Simulation summary

* GaTeCl (#58): HSE06 with spin-orbit coupling minimum direct gap minus fundamental gap from HSE06 with spin-orbit coupling 0.05 eV, Eg(HSE06) − Eg(HSE06+SOC) 0.18 eV
* CdSn4Te5 (#156): HSE06 with spin-orbit coupling minimum direct gap minus fundamental gap from HSE06 with spin-orbit coupling 0.00 eV, Eg(HSE06) − Eg(HSE06+SOC) 0.15 eV
* GaGeS (#166): HSE06 with spin-orbit coupling minimum direct gap minus fundamental gap from HSE06 with spin-orbit coupling 0.00 eV, Eg(HSE06) − Eg(HSE06+SOC) 0.11 eV
* PbGeTeO6 (P312): HSE06 with spin-orbit coupling minimum direct gap minus fundamental gap from HSE06 with spin-orbit coupling 0.35 eV, Eg(HSE06) − Eg(HSE06+SOC) 0.15 eV
* Bi2ThB2O8 (#166): HSE06 with spin-orbit coupling minimum direct gap minus fundamental gap from HSE06 with spin-orbit coupling 0.09 eV, Eg(HSE06) − Eg(HSE06+SOC) 0.61 eV
* 3R-ZrCl2: HSE06 with spin-orbit coupling minimum direct gap minus fundamental gap from HSE06 with spin-orbit coupling 0.64 eV, Eg(HSE06) − Eg(HSE06+SOC) 0.04 eV
* 2H-LiNbS2 (#194): HSE06 with spin-orbit coupling minimum direct gap minus fundamental gap from HSE06 with spin-orbit coupling 0.78 eV, Eg(HSE06) − Eg(HSE06+SOC) 0.00 eV
* SrSnN2 (R-3m): HSE06 with spin-orbit coupling minimum direct gap minus fundamental gap from HSE06 with spin-orbit coupling 0.00 eV, Eg(HSE06) − Eg(HSE06+SOC) 0.00 eV
* GaAsCl (#164): HSE06 with spin-orbit coupling minimum direct gap minus fundamental gap from HSE06 with spin-orbit coupling 0.01 eV, Eg(HSE06) − Eg(HSE06+SOC) 0.12 eV
* CaThAs2 (#166): HSE06 with spin-orbit coupling minimum direct gap minus fundamental gap from HSE06 with spin-orbit coupling 0.54 eV, Eg(HSE06) − Eg(HSE06+SOC) 0.13 eV
* TlAgTe (#62): HSE06 with spin-orbit coupling minimum direct gap minus fundamental gap from HSE06 with spin-orbit coupling 0.12 eV, Eg(HSE06) − Eg(HSE06+SOC) 0.27 eV
* Cu2ZnGeS4 (Pc): HSE06 with spin-orbit coupling minimum direct gap minus fundamental gap from HSE06 with spin-orbit coupling 0.00 eV, Eg(HSE06) − Eg(HSE06+SOC) 0.00 eV
* MoAsTe2 (#164): HSE06 with spin-orbit coupling minimum direct gap minus fundamental gap from HSE06 with spin-orbit coupling 0.30 eV, Eg(HSE06) − Eg(HSE06+SOC) 0.01 eV
* HfSe3 (#11): HSE06 with spin-orbit coupling minimum direct gap minus fundamental gap from HSE06 with spin-orbit coupling 0.42 eV, Eg(HSE06) − Eg(HSE06+SOC) 0.15 eV
* chlorargyrite (AgCl): HSE06 with spin-orbit coupling minimum direct gap minus fundamental gap from HSE06 with spin-orbit coupling 2.27 eV, Eg(HSE06) − Eg(HSE06+SOC) 0.04 eV
* AgAuCl2 (Pccm): HSE06 with spin-orbit coupling minimum direct gap minus fundamental gap from HSE06 with spin-orbit coupling 0.06 eV, Eg(HSE06) − Eg(HSE06+SOC) 0.08 eV